crystal, case, functional, remark, shortest O–H bond length [Å], maximum bond distance r_max(O–H) [Å], r(O-Al) [Å], d(H···A) of the H-bond accepted from O [Å], H-to-acceptor separation in the H bond donated to oxygen [Å]
hydroxylated α-Al2O3(1-102) surface with 4.1 terminal and 4.1 bridging OH groups per nm², "surface O atom (bonded to 2 H and Al; accepting an H bond from O, donating an H bond to O; 0.1 Å above the adsorbate-free surface's top heavy atom) beside reacted HCl (split into Cl (on Al) and H (on O)), coverage 0.82 per nm²", r2SCAN+rVV10, other products may be lower, 0.97, 1.03, 1.92, 2.29, 1.52